Simulation summary

According to r²SCAN, Ca2N3Ta in Cmc21, orthorhombic has a volume per atom of 16 Å^3/atom. At the r²SCAN level, FeTe (iron telluride) in Cmme, orthorhombic shows a bulk modulus of 16 GPa. According to r2SCAN+rVV10, PbTe (lead telluride) in P63/mmc, hexagonal has a theoretical density of 8.07 g/cm³, an energy relative to competing phases of 21 meV/atom and an E_coh of 3.27 eV atom⁻¹. As measured, PbTe (Fm-3m) has a density of 8.2379 g/cm³ (single crystal, 303.2 K) and a cohesive energy of 465 kJ/mol (heats of formation). At the r2SCAN+D4 level, anorpiment (arsenic trisulfide) (remark: without LO-TO splitting) shows a highest Γ-point phonon frequency of 391 cm⁻¹. According to Boltzmann equation in r2SCAN+rVV10, BaSn5S6 in P21 (temperature: 300) has a mean fractional phonon linewidth at T = 300 K from r²SCAN Boltzmann transport calculations of 12.05 %. At the r2SCAN+U level, KMnFeO4 in P21/m shows a formation energy per atom of -1.9 eV atom⁻¹. According to r2SCANh, Ca3HgO12Ti4 in P42mc, tetragonal has a calculated VBM–CBM gap of 2.8 eV. At the r²SCAN level, Cu3Mg2SbO6 in R-3c shows a max. principal κL (300 K, BTE, r2SCAN) of 15.89 W/m·K.